First-principles data

PBEsol predicts that RhCu (P-6m2) has a V/N of 12.8 Å³ per atom.

MACE-MPA-0 (machine-learned potential) predicts that Li<sub>2</sub>BiNbO<sub>6</sub> (R-3) has a G<sub>H</sub> of 68.13 GPa, a Young's modulus E in the Hill approximation of 171.6 GPa, a C<sub>11</sub> of 208.9 GPa, a C<sub>12</sub> of 65.17 GPa, a C<sub>13</sub> of 82.07 GPa and a C<sub>33</sub> of 192.0 GPa.